First-principles data

crystal	space group	system	method	result
intermetallic LiSc4Pt3	I4/mmm	(213) surface plane	r2SCAN	E_vac − E_F 3.18 eV
CuIn3P2Te2	P-4m2	neutral Cu vacancy	r2SCAN	total magnetic moment difference (cell with one vacancy minus perfect cell) 0.00 μB